Calculated properties

hydroxylated α-cristobalite SiO2(101) (single silanols, 4.9 OH/nm²), band of the umbrella of CH3 bonded to N (4 modes per cell) at the reacting site after the step Hf-O-H* + SiH(NMe2)3 → Hf-O-SiH(NMe2)2* + HNMe2 (earlier: HfCl4 binds at O-H and loses Cl as HCl, then H2O replaces the grafted group's Cl with OH, releasing HCl (three times)), lateral cell size 1.6 nm² by rev-vdW-DF2 (remark: such values missed their lab check in r2SCAN+rVV10; the product may have lower forms) => harmonic vibrational frequency (intensity-weighted average) 1403 cm^-1
amorphous HfO2 with 6.7 OH per nm², band of the bend of OH bonded to two Hf (the 4th highest in wavenumber of 5 such; one mode per cell) at the reacting site before the step O-H* + MoO2Cl2 → O-MoO2Cl* + HCl, 1.2 nm² cell by rev-vdW-DF2 (remark: such values missed their lab check in r2SCAN+rVV10; one small patch, and a learned potential made the glass) => ν̃_harm 740 cm^-1
β-Si3N4(0001) covered with NH2 (6.0 nm⁻²) and NH (6.0 nm⁻²), band of the symmetric C-H stretch of CH3 bonded to C (6 modes per cell) at the reacting site after the step N-H* + Mo(NtBu)2(NMe2)2 → N-Mo(NtBu)2(NMe2)* + HNMe2, lateral cell size 1.5 nm² by rev-vdW-DF2 (remark: such values missed their lab check in r2SCAN+rVV10; the product may have lower forms) => harmonic vibrational frequency (intensity-weighted average) 2936 cm^-1
W(110), with half a layer of O in threefold hollows (2×1), band of the skeletal bend at N bonded to two C and two W (mixed with the antisymmetric W-N stretch of N bonded to two C and two W; the lower in wavenumber of 2 such; one mode per cell) at the reacting site after the step SiMe3(NMe2) → SiMe3* + NMe2*, 1.1 nm² cell by r2SCAN+rVV10 (remark: such values missed their lab check in r2SCAN+rVV10; the product may have lower forms) => ν̃_harm 461 cm^-1, harmonic frequency with H replaced by D 409 cm^-1
pristine Mo(110) slab, gain peak (mostly the antisymmetric deformation of CH3 bonded to three Mo) in the infrared difference spectrum (after less before, reacting groups only, field normal to the surface, 20 cm-1 line width) of the step Pt(MeCp)Me3 → Pt(MeCp)Me2* + Me*, lateral cell size 1.1 nm² by r2SCAN+rVV10 (remark: such values missed their lab check in r2SCAN+rVV10; other bonds also changed, which the equation doesn't show; the product may have lower forms) => ν̃_harm 1232 cm^-1
2H-molybdenum disulfide, C–P complex (CS–PS), 2H polytype, at the measured lattice, charge -1, C3v symmetry, local vibrational mode: the highest of 2, 2-fold degenerate by GGA-PBEsol => ν_harm 695 cm^-1
Si0.5Ge0.5(100)-(2×1):H (one H bonded to each dimer atom), gain peak (mostly the symmetric C-H stretch of CH3 bonded to C) in the infrared difference spectrum (after less before, reacting groups only, field normal to the surface, 20 cm-1 line width) of the step Si-H* + Hf(NEtMe)4 → Si-Hf(NEtMe)3* + HNEtMe, lateral cell size 1.2 nm² by r2SCAN+rVV10 (remark: one random arrangement of the alloy; the product may have lower forms) => ν̃_harm 3008 cm^-1
otherwise H-passivated Si(001)-(2×1) surface, band of the Ge-Si stretch of SiH3 bonded to Ge (one mode per cell) at the reacting site after the step SiH3Cl(g) → SiH3* + Cl* (at the two atoms of one dimer (bare Ge and bare Ge)), lateral cell size 2.4 nm² by rev-vdW-DF2 (remark: the product may have lower forms) => ν̃_harm 336 cm^-1
zinc-blende indium phosphide in F-43m, P interstitial (P_i), charge -1, C2 symmetry, further mode above the host's phonon bands: the highest of 3, largest on a P with 4 In as neighbours by r²SCAN (remark: may depend on the cell's size and k-points) => ν_harm 363 cm^-1
amorphous InGaZnO4 with 6.9 OH per nm², band of the bend of OH bonded to Ga and In (the highest in wavenumber of 3 such; one mode per cell) at the reacting site after the step O-H* + O-SiH2(NEt2)* → (O)2SiH2* + HNEt2 (earlier: SiH2(NEt2)2 binds at O-H and loses NEt2 as HNEt2), 1.2 nm² cell by r2SCAN+rVV10 (remark: such values missed their lab check in r2SCAN+rVV10; one small patch, and a learned potential made the glass; the product may have lower forms) => ν̃_harm 1074 cm^-1, harmonic frequency with H replaced by D 791 cm^-1
B4 zinc oxide, Al–Na complex (AlZn–NaZn), charge 0, C1 symmetry, local vibrational mode: the 6th highest of 7, in a phonon gap by r²SCAN (remark: its lab check passed, but had no case like this) => ν_harm 310 cm^-1
zinc-blende gallium phosphide, Mg–Si complex (MgGa–SiGa), charge 0, Cs symmetry, local vibrational mode: the highest of 4 found about its light atoms, mainly a stretch of P-Si by r²SCAN => ν_harm 477 cm^-1, harmonic mode frequency ω (64-site supercell, Brillouin zone sampled at one point) 479 cm^-1, harmonic frequency with the defect's ²⁸Si replaced by ³⁰Si 468 cm^-1
monoclinic ZrO2 in P21/c, C on O's site next to Ca on Zr's site, charge +4, at a 3-fold site of O, C1 symmetry, local vibrational mode: the 3rd highest of 4, mostly of atoms other than the defect's C by RPBE at r2SCAN's lattice (remark: its lab check passed, but had no case like this) => ν_harm 1071 cm^-1
hydroxylated α-Al2O3(0001) (15.3 bridging OH/nm²), band of the C-H stretch of CH bonded to two C and Ru (4 modes per cell) at the reacting site after the step O-H* + Ru(EtCp)2 → O-Ru(EtCp)* + EtCpH, lateral cell size 1.4 nm² by GGA-PBEsol (remark: such values missed their lab check in r2SCAN+rVV10; the product may have lower forms) => harmonic vibrational frequency (intensity-weighted average) 3116 cm^-1
cuprite (cuprous oxide), interstitial H (H_i), charge +1, Cs symmetry, local vibrational mode: the 6th highest of 6 found about its light atoms, mostly of atoms other than the defect's H, in a phonon gap by r²SCAN (remark: its lab check passed, but had no case like this; the structure may be metastable in r2SCAN) => ν_harm 410 cm^-1, wavenumber ν̃ in the harmonic approximation for ²H on the defect's H site 403 cm^-1, harmonic frequency ω with an O atom 0.98 Å away from the defect's H labeled as ¹⁸O instead of ¹⁶O 397 cm^-1
wurtzite gallium nitride, Be–Sc complex (BeGa–ScGa), charge 0, Cs symmetry, local vibrational mode: the 3rd highest of 5, in a phonon gap by HSE06 at r2SCAN's lattice (remark: its lab check passed, but had no case like this) => ν_harm 459 cm^-1
BN in F-43m, Mg on B's site next to interstitial H, charge -2, Cs symmetry, local vibrational mode: the highest of 3, mainly a stretch of B-H by PBEsol at r2SCAN's lattice (remark: rough, as the stretch pulls hard on its neighbours) => ν_harm 2615 cm^-1
bare Ir(111), band of the wag of CH2 bonded to two C (2 modes per cell) at the reacting site after the step Ru(EtCp)2 → C14H17Ru* + H* (Ru(EtCp)2 dissociates at a C-H bond of an ethyl's CH3), 1.0 nm² cell by rev-vdW-DF2 (remark: such values missed their lab check in r2SCAN+rVV10; the product may have lower forms) => harmonic vibrational frequency (intensity-weighted average) 1276 cm^-1
pristine Ru(0001) slab, band of the Ru-C stretch of CH3 bonded to Al and Ru (mixed with the Al-C stretch of CH3 bonded to Al and Ru; one mode per cell) at the reacting site after the step AlMe3 → AlMe2* + Me*, lateral cell size 1.0 nm² by r2SCAN+rVV10 (remark: such values missed their lab check in r2SCAN+rVV10; the product may have lower forms) => ν̃_harm 407 cm^-1
4H-silicon carbide in P63mc, Mg–F complex (Mg_Si–F_i), 4H polytype, charge +1, C1 but nearly Cs symmetry, local vibrational mode: the 2nd highest of 5, mostly of atoms other than the defect's F and Mg, in a phonon gap by r²SCAN (remark: its lab check passed, but had no case like this; the ground state's spin is unsure) => ν_harm 693 cm^-1, harmonic vibrational wavenumber after ²⁴Mg → ²⁶Mg substitution of the defect Mg atom 692 cm^-1
H-passivated Ge(100)-2×1 surface made up of H–Ge–Ge–H dimers, band of the C-H stretch of CH2 bonded to C and N (the lower in wavenumber of 2 such; one mode per cell) at the reacting site after the step Ge-H* + Hf(NEtMe)4 → Ge-NEtMe* + HfH(NEtMe)3, lateral cell size 1.3 nm² by GGA-PBEsol (remark: the product may have lower forms) => ν̃_harm 2818 cm^-1